Computed values

Formula	Symmetry	Theory	Remark	Result	experimental value
FeReN2	P63/mmc	DFT (r2SCAN)	-	largest local moment 3.16 Bohr magnetons; μ_0M_s 0.99 T; unsigned degree of spin polarisation at E_F 46 %; energy by which FM order is favored over the best competing order 18.5 meV per magnetic atom	-
CoH₆RbV	#12	DFT (r2SCAN)	the magnetic order is undecided	largest local moment 1.71 Bohr magnetons; μ_0M_s 0.02 T; unsigned degree of spin polarisation at E_F 46 %; energy by which FM order is favored over the best competing order -1 meV per magnetic atom	-
TlV4O10	C2/m	DFT (r2SCAN)	the magnetic order is undecided	largest local moment 0.24 Bohr magnetons; μ_0M_s 0.00 T; unsigned degree of spin polarisation at E_F 0.0 %; energy by which FM order is favored over the best competing order -2 meV per magnetic atom	-
Fe₅O₈Zn	#216	r2SCAN+U	-	largest local moment 4.01 Bohr magnetons; μ_0M_s 1.23 T; energy by which FM order is favored over the best competing order -65 meV per magnetic atom	Zn0.5Fe2.5O4 (alloy, spinel, Fd-3m): saturation moment per atom = 0.829 μB
ScUHf2N4	R3m	DFT (r2SCAN)	the magnetic order is undecided	largest local moment 1.58 Bohr magnetons; μ_0M_s 0.25 T; unsigned degree of spin polarisation at E_F 3 %; energy by which FM order is favored over the best competing order 2 meV per magnetic atom	-
Cu₂O₄Sc	#131	DFT (r2SCAN)	-	largest local moment 0.24 Bohr magnetons; μ_0M_s 0.00 T; unsigned degree of spin polarisation at E_F 0.0 %; energy by which FM order is favored over the best competing order -12 meV per magnetic atom	-
Cr₃O₈	#58	r2SCAN+U	-	largest local moment 1.67 Bohr magnetons; μ_0M_s 0.15 T; energy by which FM order is favored over the best competing order 6 meV per magnetic atom	-
PdF2	I41/amd	hybrid DFT (HSE06)	-	largest local moment 1.44 Bohr magnetons; μ_0M_s 0.00 T; energy by which FM order is favored over the best competing order -92 meV per magnetic atom	-
AgF₆Pb	#2	r2SCAN+rVV10	-	largest local moment 0.59 Bohr magnetons; μ_0M_s 0.00 T; energy by which FM order is favored over the best competing order -3 meV per magnetic atom	-
AgF₈Mo	#119	hybrid DFT (HSE06)	-	largest local moment 0.62 Bohr magnetons; μ_0M_s 0.00 T	-
CaCo₂O₅Sr	#26	DFT (r2SCAN)	-	largest local moment 2.69 Bohr magnetons; μ_0M_s 0.10 T; energy by which FM order is favored over the best competing order -86 meV per magnetic atom	-
F₆NpSr	#11	DFT (r2SCAN)	-	largest local moment 2.61 Bohr magnetons; μ_0M_s 0.00 T; energy by which FM order is favored over the best competing order -1 meV per magnetic atom	-